When orthorhombic GeS(100) covered by hexagonal ZrNi3(10-10) is calculated with r2SCAN+rVV10 (remark: this method failed a lab check: work of separation), the separation work is 2.20 J m⁻².

We ran r2SCAN+rVV10 on P4/mmm MnAl(201) on I4/m Ti5Te4(110) and found that its separation work is 1.15 J m⁻², its shortest distance across the interface is 2.38 angstrom and its interfacial contact potential is 0.44 eV.

When β-NaN3(01-12) covered by SiO2(001) [P4_12_12] is calculated with r2SCAN+rVV10, the separation work is 1.18 J m⁻², the shortest distance across the interface is 1.78 angstrom and the interface dipole potential is 2.82 eV.

When I4/mcm Mo5Si3(101) on P63/mmc Ti2AlC(0001) is calculated with r2SCAN+rVV10, the separation work is 4.57 J m⁻², the shortest distance across the interface is 2.41 angstrom and the interfacial contact potential is -0.11 eV.

When tetragonal Ga2AsP(112) [zincblende (110)] covered by cubic CdSe(110) is calculated with r2SCAN+rVV10, the separation work is 0.58 J m⁻², the shortest distance across the interface is 2.28 angstrom and the interface dipole potential is -0.04 eV.

We ran r2SCAN+rVV10 on rhombohedral Sb2Te3(0001) covered by CaCu5-type YCo5(0001) (remark: this method failed a lab check: work of separation) and found that its separation work is 2.11 J m⁻².

When triclinic HfZrO4(101) [baddeleyite (-101)] covered by rhombohedral Ni3C(01-12) is calculated with r2SCAN+rVV10 (remark: this method failed a lab check: work of separation), the separation work is 1.76 J m⁻².

We ran r2SCAN+rVV10 on P63/mmc Dy(0001) on I4/mmm WSi2(001) and found that its separation work is 4.08 J m⁻², its shortest distance across the interface is 2.80 angstrom and its interfacial contact potential is -1.32 eV.

We ran r2SCAN+rVV10 on Re(0001) on B-ended TiB2(0001) (aluminium diboride structure) and found that its ideal work of separation (W_sep) is 5.34 J m⁻², its work of adhesion (limited to the metal's work of cohesion) is 5.34 J m⁻², its Young's contact angle is 48 deg and its interfacial distance is 1.92 angstrom.

We ran r2SCAN+rVV10 on Pm-3m ScRh3(100) on P4/nmm PrSF(001) (remark: this method failed a lab check: work of separation) and found that its separation work is 3.04 J m⁻².

When Hf(0001) on Si-ended CoSi(111) is calculated with r2SCAN+rVV10 (remark: this method failed its lab check), the ideal work of separation (W_sep) is 4.54 J m⁻², the work of adhesion (limited to the metal's work of cohesion) is 4.33 J m⁻² and the Young's contact angle is 0 deg.

We ran r2SCAN+rVV10 on HfO2(010) [Pbca] covered by anti-ThCr2Si2-type Gd2BiO2(101) (remark: this method failed a lab check: work of separation) and found that its separation work is 2.23 J m⁻².

When Ta(110) on Zr-ended CaZrO3(010) (orthorhombic perovskite structure) is calculated with r2SCAN+rVV10 (remark: this method failed a lab check: a work of adhesion's change between two substrates), the ideal work of separation (W_sep) is 2.21 J m⁻², the work of adhesion (limited to the metal's work of cohesion) is 2.21 J m⁻² and the Young's contact angle is 103 deg.

We ran r2SCAN+rVV10 on tetragonal Sn(110) covered by cubic Co2MnSi(211) and found that its separation work is 2.63 J m⁻², its shortest distance across the interface is 2.59 angstrom and its interfacial contact potential is -0.21 eV.

We ran r2SCAN+rVV10 on orthorhombic LaFeO3(110) covered by rhombohedral Fe2O3(01-12) and found that its separation work is 1.52 J m⁻², its shortest distance across the interface is 1.91 angstrom and its interface dipole potential is 1.21 eV.

When Pbam Pb3O4(100) on P21/m HfS3(001) is calculated with r2SCAN+rVV10, the separation work is 0.31 J m⁻², the shortest distance across the interface is 3.06 angstrom and the interface dipole potential is 0.15 eV.